Computed values

compound; case; method; remark; ΔG of adsorption at 200 °C and a pressure of 10 Pa, harmonic adsorbate model [eV]; ΔG of adsorption at 300 °C and a pressure of 10 Pa, harmonic adsorbate model [eV]; ΔG of adsorption at 400 °C and a pressure of 10 Pa, harmonic adsorbate model [eV]
CH2CCH2* on tetragonal MoSi2(110) (Mo/Si termination); -; RPBE//rev-vdW-DF2; the same calculation in rev-vdW-DF2 missed its lab check on binding energies; -0.02; 0.26; 0.53
SiH3OC(CF3)(CHC(CF3)(O))(ads) on Cu(111); -; rev-vdW-DF2; this method missed its lab check on binding energies; 0.64; 0.94; 1.23
chd adsorbed on Al-terminated γ-TiAl(110); chd: 1,3-cyclohexadiene; r2SCAN+rVV10//rev-vdW-DF2; "the same calculation in rev-vdW-DF2 missed its lab check on binding energies; the slab's lower magnetic state isn't used"; 0.51; 0.75; 0.98
AlCl adsorbed on Al/Ni-terminated NiAl(110); -; rev-vdW-DF2; this method missed its lab check on binding energies; -1.16; -0.92; -0.69
Ru(10-15) with adsorbed CH3CH2NHCH3; -; RPBE//rev-vdW-DF2; the same calculation in rev-vdW-DF2 missed its lab check on binding energies; 0.66; 0.93; 1.19
adsorbed cyclo-C(CH2CH3)CH2CH2CH2CH on the (111) surface of nickel; -; r2SCAN+rVV10//rev-vdW-DF2; the same calculation in rev-vdW-DF2 missed its lab check on binding energies; -0.02; 0.27; 0.55
Al(CH3)2F adsorbed on Mo(111); -; RPBE//rev-vdW-DF2; the same calculation in rev-vdW-DF2 missed its lab check on binding energies; -0.54; -0.25; 0.04
Ni(EtCp)2 adsorbed on Ni/Si-terminated NiSi(111); -; optB88-vdW//rev-vdW-DF2; the same calculation in rev-vdW-DF2 missed its lab check on binding energies; -0.58; -0.24; 0.09